We ran DFT-PBE on ordered In₀.₅Al₁.₅O₃ (space group Pm) and found that its average nearest-neighbor distance at the 5-coordinate In site is 2.098 Å.